First-principles data

1. V2Ru2Pt3Au (Fmmm): r2SCAN (remark: doubtful: the cell and its end members may not have kept one structure) energy of mixing from VRuPt2 and VRuAu2 in the P4/mmm structure 31.88 meV/atom
2. Au3PtRu2V2 (Fmmm): SevenNet-l3i5 (machine-learned potential) (remark: doubtful: the cell and its end members may not have kept one structure) energy of mixing from VRuPt2 and VRuAu2 in the P4/mmm structure 9.081 meV/atom